Calculated properties

compound & space group & case & functional & result \\
\hline
Mg2CdB2 & R-3m & - & DFT-r2SCAN & bulk modulus 88 GPa \\
LaNiO3 & Pm-3m, cubic & face: (1 0 0) & the study of a magnetic slab (r2SCAN) & rise of the most magnetic element's moment at the face 0.19 μB \\
N2O2SrTh2 & R-3m, rhombohedral & - & G₀W₀@r2SCAN & calculated excess of the least direct gap over the band gap by G0W0, before the exciton 0.41 eV \\
AsCrCs & P4/nmm, tetragonal & - & DFT-r2SCAN & magnetic moment 1.33 μB per atom \\
AgBr3Na2 & P-3m1, trigonal & - & DD-RSH-CAM with spin-orbit coupling & calculated excess of the least direct gap over the band gap by DD-RSH-CAM 0.00 eV \\
F7IrKPd & C2/c, monoclinic & - & DFT-r2SCAN & formation energy -1.90 eV per atom \\
Ce2MoSi2Tc & P-4m2, tetragonal & - & DFT-PBE & volume 20.8 Å³ per atom \\
F2O3Si2 & I213, cubic & - & DFT-PBE & calculated band gap 6.31 eV \\